With hybrid DFT (HSE06), we obtain for RhSnS (space group P21/c, no. 14) a calculated smallest valence-to-conduction band separation at the same k-point of 0.90 eV, a calculated band gap in the presence of spin-orbit coupling of 0.55 eV and a calculated minimum direct band gap with spin-orbit coupling of 0.89 eV.